Calculated properties

| crystal | symmetry | theory | result |
|---|---|---|---|
| Ir9RuFe2 | P4/mmm | r²SCAN | Fe 3d PDOS at EF (states/eV/Fe atom) 0.55; Ru 4d PDOS at EF (states/eV/Ru atom) 0.94; Ir 5d PDOS at EF (states/eV/Ir atom) 0.71 |
| Al6PtGd2Si4 | R-3m | r²SCAN | Gd 5d PDOS at EF (states/eV/Gd atom) 0.45; Gd 4f PDOS at EF (states/eV/Gd atom) 0.032; Pt 5d PDOS at EF (states/eV/Pt atom) 0.079; Al 3p PDOS at EF (states/eV/Al atom) 0.14; Si 3p PDOS at EF (states/eV/Si atom) 0.12 |
| LaIrBN | P4/nmm | r²SCAN | La 5d PDOS at EF (states/eV/La atom) 0.22; La 4f PDOS at EF (states/eV/La atom) 0.033; Ir 5d PDOS at EF (states/eV/Ir atom) 0.28; B 2p PDOS at EF (states/eV/B atom) 0.16; N 2p PDOS at EF (states/eV/N atom) 0.059 |
| AlIrY2 | P21/m | r²SCAN | Y 4d PDOS at EF (states/eV/Y atom) 0.72; Ir 5d PDOS at EF (states/eV/Ir atom) 0.31; Al 3p PDOS at EF (states/eV/Al atom) 0.74 |
| AlNi14Nb | P4/mmm | r²SCAN | Nb 4d PDOS at EF (states/eV/Nb atom) 0.39; Ni 3d PDOS at EF (states/eV/Ni atom) 1.07; Al 3p PDOS at EF (states/eV/Al atom) 0.19 |
| IrRuSrB2 | I-4m2 | r²SCAN | Sr 4d PDOS at EF (states/eV/Sr atom) 0.28; Ru 4d PDOS at EF (states/eV/Ru atom) 0.46; Ir 5d PDOS at EF (states/eV/Ir atom) 0.28; B 2p PDOS at EF (states/eV/B atom) 0.18 |
| PrPdPb | P-62m | r²SCAN | Pr 5d PDOS at EF (states/eV/Pr atom) 0.50; Pd 4d PDOS at EF (states/eV/Pd atom) 0.13; Pb 6s PDOS at EF (states/eV/Pb atom) 0.031; Pb 6p PDOS at EF (states/eV/Pb atom) 0.28 |
| AlRhHf | Pnma | r²SCAN | Hf 5d PDOS at EF (states/eV/Hf atom) 0.52; Rh 4d PDOS at EF (states/eV/Rh atom) 0.27; Al 3p PDOS at EF (states/eV/Al atom) 0.21 |
| MgY2La2 | C2/m | r²SCAN | La 5d PDOS at EF (states/eV/La atom) 1.06; La 4f PDOS at EF (states/eV/La atom) 0.13; Y 4d PDOS at EF (states/eV/Y atom) 0.98 |
| Zn2Hf | P63/mmc | r²SCAN | Hf 5d PDOS at EF (states/eV/Hf atom) 0.47; Zn 3d PDOS at EF (states/eV/Zn atom) 0.010 |
| IrMg3Si3 | C2/m | r²SCAN | Ir 5d PDOS at EF (states/eV/Ir atom) 0.38; Si 3p PDOS at EF (states/eV/Si atom) 0.33 |
| LaMg6Sn6 | Immm | r²SCAN | La 5d PDOS at EF (states/eV/La atom) 0.39; La 4f PDOS at EF (states/eV/La atom) 0.14; Sn 5s PDOS at EF (states/eV/Sn atom) 0.037; Sn 5p PDOS at EF (states/eV/Sn atom) 0.51 |
| Bi3Sn | Pmmn | r2SCAN+rVV10 | Sn 5s PDOS at EF (states/eV/Sn atom) 0.10; Sn 5p PDOS at EF (states/eV/Sn atom) 0.38; Bi 6s PDOS at EF (states/eV/Bi atom) 0.037; Bi 6p PDOS at EF (states/eV/Bi atom) 0.35 |
| PtIn6Ge2 | P-62m | r²SCAN | Pt 5d PDOS at EF (states/eV/Pt atom) 0.22; In 5s PDOS at EF (states/eV/In atom) 0.16; In 5p PDOS at EF (states/eV/In atom) 0.21; Ge 4s PDOS at EF (states/eV/Ge atom) 0.095; Ge 4p PDOS at EF (states/eV/Ge atom) 0.41 |
| AgZr2Mg2 | I4/mmm | r²SCAN | Zr 4d PDOS at EF (states/eV/Zr atom) 1.03; Ag 4d PDOS at EF (states/eV/Ag atom) 0.025 |
| Ir3Ru5 | Cmmm | r²SCAN | Ru 4d PDOS at EF (states/eV/Ru atom) 0.93; Ir 5d PDOS at EF (states/eV/Ir atom) 0.60 |